Calculated properties

Q: What does r²SCAN give for a neutral Te antisite on the S site (site 3 of 6) in Zn$_3$MgS$_3$Te in P3m1 (48-atom cell)?
A: The calculated widest gap near the Fermi level is 1.016 eV and the calculated gap between filled and empty levels is 1.016 eV.

Q: What does HSE give for In$_2$Ag$_2$GeO$_6$ in C2/m?
A: The calculated widest gap near the Fermi level is 1.941 eV and the calculated gap between filled and empty levels is 1.941 eV.

Task: estimate the evGW0@r²SCAN result for Cd substituting for Zn (next to 4 Te) in HgZnSeTe in P-4m2 (1 in 8).
Answer: calculated widest gap near the Fermi level 0.571 eV and calculated gap between filled and empty levels 0.571 eV

Task: estimate the HSE result for Ag$_2$O$_3$ in Fdd2.
Answer: calculated widest gap near the Fermi level 1.946 eV and calculated gap between filled and empty levels 1.946 eV